EtCpH adsorbed on Ni/Si-terminated NiSi(111) precovered with 1.9 (EtCp) per nm², 1.54 nm² cell, EtCpH: 1-ethylcyclopentadiene
functional: r2SCAN+rVV10//rev-vdW-DF2
remark: the same calculation in rev-vdW-DF2 missed its lab check on clean surfaces
surface binding energy of the adsorbate, E_b (negative if bound): -2.09 eV

F-precovered Ir(211) (12.8 F per nm²) with adsorbed SiH4, cell cross-section 1.09 nm^2
functional: r2SCAN+rVV10//rev-vdW-DF2
remark: the same calculation in rev-vdW-DF2 missed its lab check on clean surfaces; the layer rearranges into a higher form than its reference, and a lower one may exist; a pose with a barely broken bond is lower; an adsorbed state may be short-lived; it may split as it lands
surface binding energy of the adsorbate, E_b (negative if bound): -1.55 eV

SiF4 adsorbate on a Si/Ti-terminated (131) slab of C54-type TiSi2 (bulk axes a < b < c)
functional: rev-vdW-DF2
remark: this method missed its lab check
surface binding energy of the adsorbate, E_b (negative if bound): -0.52 eV
formation energy w.r.t. HF(g) + SiH4(g) + H2(g): -5.67 eV

XeF2 on hydroxylated β-Ga2O3(010) with 5.8 μ1-OH and 5.8 bridging OH per nm², undissociated, 0.73 molecules/nm²
functional: RPBE-D3//r2SCAN+rVV10
remark: not checked against measurements; at best metastable, as a reacted form is lower in r2SCAN+rVV10
adsorption energy, negative when adsorption is favourable: -0.53 eV